First-principles data

harmonic transition-state theory on r2SCAN+rVV10//rev-vdW-DF2 run on the reaction SiH3N(C(CH3)(NCH(CH3)2))(CH(CH3)2)* → iPr-amd* + SiH3* on Co(0001), iPr-amd: N,N'-diisopropylacetamidinate (remark: the same calculation in rev-vdW-DF2 missed its lab check on barriers; a lower, chelated state may have been missed; the path may rise further; it probably has a faster way to split; only an estimate, as no saddle converged; further bonds break past the saddle) finished: log10(k_f/s⁻¹) at 200 °C = 9.0, log10(k_f/s⁻¹) at 300 °C = 9.4, log10(k_f/s⁻¹) at 400 °C = 9.7
harmonic transition-state theory on optB88-vdW//rev-vdW-DF2 run on the reaction CC(O)CCO* → CC(C)O* + CO* on Ir(100) (remark: the same calculation in rev-vdW-DF2 missed its lab check on barriers) finished: log10(k_f/s⁻¹) at 200 °C = 9.2, log10(k_f/s⁻¹) at 300 °C = 9.9, log10(k_f/s⁻¹) at 400 °C = 10.4, log10 of the site-normalized backward rate constant in s⁻¹ at unit coverages, 300 °C = 2.5
harmonic transition-state theory on RPBE//rev-vdW-DF2 run on the reaction SiH2Br* → SiH2* + Br* on Si-terminated Mo5Si3(110) finished: log10(k_f/s⁻¹) at 200 °C = 3.4, log10(k_f/s⁻¹) at 300 °C = 5.0, log10(k_f/s⁻¹) at 400 °C = 6.2, log10 of the site-normalized backward rate constant in s⁻¹ at unit coverages, 300 °C = 3.5
harmonic transition-state theory on rev-vdW-DF2 run on elementary step Al(CH3)2* → Al(CH3)* + CH3* on RuAl(110) with mixed Al/Ru termination (remark: this method missed its lab check on barriers; no saddle, as the path falls straight to the products) finished: log10(k_f/s⁻¹) at 200 °C = 12.2, log10(k_f/s⁻¹) at 300 °C = 12.2, log10(k_f/s⁻¹) at 400 °C = 12.2, log10 of the site-normalized backward rate constant in s⁻¹ at unit coverages, 300 °C = 10.2
harmonic transition-state theory on optB88-vdW//rev-vdW-DF2 run on the reaction CH3* → CH2* + H* on Rh(100) (remark: the same calculation in rev-vdW-DF2 missed its lab check on barriers) finished: log10(k_f/s⁻¹) at 200 °C = 9.9, log10(k_f/s⁻¹) at 300 °C = 10.4, log10(k_f/s⁻¹) at 400 °C = 10.8, log10 of the site-normalized backward rate constant in s⁻¹ at unit coverages, 300 °C = 8.4
harmonic transition-state theory on optB88-vdW//rev-vdW-DF2 run on the reaction SiH3CH3* → SiH2CH3* + H* on Si-terminated C54-TiSi2(111) precovered with 15.4 F per nm², 1.36 nm² cell (remark: the same calculation in rev-vdW-DF2 missed its lab check on clean surfaces' barriers; the surface itself rearranges; the layer rearranges into a lower form than its reference; the layer has a lower arrangement that the search missed; counts from the reactant's rearranged layer; the top may be too high, as its layer is in a higher form than the reactant's; may include a further rebuilding of the surface) finished: log10(k_f/s⁻¹) at 200 °C = -11.0, log10(k_f/s⁻¹) at 300 °C = -7.3, log10(k_f/s⁻¹) at 400 °C = -4.6
harmonic transition-state theory on rev-vdW-DF2 run on elementary step SiClCH3* → CH3* + SiCl* on CoSi2(110) with mixed Co/Si termination (remark: this method missed its lab check on barriers) finished: log10(k_f/s⁻¹) at 200 °C = 2.4, log10(k_f/s⁻¹) at 300 °C = 4.1, log10(k_f/s⁻¹) at 400 °C = 5.3, log10 of the site-normalized backward rate constant in s⁻¹ at unit coverages, 300 °C = 2.8
harmonic transition-state theory on r2SCAN+rVV10//rev-vdW-DF2 run on the reaction HCOOH* → COOH* + H* on Mo(110) precovered with 7.1 CO per nm², 1.12 nm² cell (remark: the same calculation in rev-vdW-DF2 missed its lab check on clean surfaces' barriers; the barrier may be too high, as the path starts above the reactants' lowest state) finished: log10(k_f/s⁻¹) at 200 °C = 8.1, log10(k_f/s⁻¹) at 300 °C = 9.0, log10(k_f/s⁻¹) at 400 °C = 9.7, log10 of the site-normalized backward rate constant in s⁻¹ at unit coverages, 300 °C = 4.3
harmonic transition-state theory on r2SCAN+rVV10//rev-vdW-DF2 run on reaction AlH(CH3)2* → AlH(CH3)* + CH3* on Al/Sc-terminated Al3Sc(111) precovered with 8.6 Br per nm², surface cell area 1.16 nm² (remark: the same calculation in rev-vdW-DF2 missed its lab check on clean surfaces' barriers; no saddle, and the path may rise further) finished: log10(k_f/s⁻¹) at 200 °C = -1.7, log10(k_f/s⁻¹) at 300 °C = 1.3, log10(k_f/s⁻¹) at 400 °C = 3.3, log10 of the reactive sticking coefficient at 300 °C, neglecting site blocking by the layer = -8.9
harmonic transition-state theory on optB88-vdW//rev-vdW-DF2 run on reaction NiCp(NO)* → Ni(cyclo[CCHCHCHCH])(NO)* + H* on Al/Ni-terminated NiAl(110) precovered with 6.4 CH3 per nm², surface cell area 0.94 nm² (remark: the same calculation in rev-vdW-DF2 missed its lab check on clean surfaces' barriers; the layer rearranges into a higher form than its reference, and a lower one may exist; may be too fast, as any rise to the separated fragments isn't counted) finished: log10(k_f/s⁻¹) at 200 °C = -11.8, log10(k_f/s⁻¹) at 300 °C = -7.5, log10(k_f/s⁻¹) at 400 °C = -4.4, log10 of the reactive sticking coefficient at 300 °C, neglecting site blocking by the layer = -9.3
harmonic transition-state theory on r2SCAN+rVV10//rev-vdW-DF2 run on the reaction cyclo[CCHCHCHCHCH]* → cyclo[CCCHCHCHCH]* + H* on Si/Ti-terminated Ti5Si3(0001) (remark: the same calculation in rev-vdW-DF2 missed its lab check on barriers; run without spin, with rev-vdW-DF2's change with spin added; the program warned about an electronic state) finished: log10(k_f/s⁻¹) at 200 °C = 7.9, log10(k_f/s⁻¹) at 300 °C = 8.8, log10(k_f/s⁻¹) at 400 °C = 9.5, log10 of the site-normalized backward rate constant in s⁻¹ at unit coverages, 300 °C = -6.5
harmonic transition-state theory on RPBE//rev-vdW-DF2 run on surface decomposition of CH3CCHCCH3* to CH3CCHCCH2* + H* on the Al termination of Ni2Al3(10-11) finished: log10(k_f/s⁻¹) at 200 °C = 3.0, log10(k_f/s⁻¹) at 300 °C = 4.7, log10(k_f/s⁻¹) at 400 °C = 5.9, log10 of the site-normalized backward rate constant in s⁻¹ at unit coverages, 300 °C = 4.2